Calculated properties

r2SCAN+rVV10 run on KOH·2H2O (P4mm) finished: thermal pressure coefficient at room temperature (r2SCAN) = 3.05 MPa/K
r2SCAN+rVV10 run on La4Gd2Pb2C (I4/mmm) finished: thermal pressure coefficient at room temperature (r2SCAN) = 1.70 MPa/K
r2SCAN+rVV10 run on Cs2ReCl6 (Fm-3m) finished: thermal pressure coefficient at room temperature (r2SCAN) = 1.85 MPa/K
r2SCAN+rVV10 run on trigonal ZrLi2F6 finished: thermal pressure coefficient at room temperature (r2SCAN) = 3.93 MPa/K
r2SCAN+rVV10 run on PtHgCl6 (R-3) finished: thermal pressure coefficient at room temperature (r2SCAN) = 1.92 MPa/K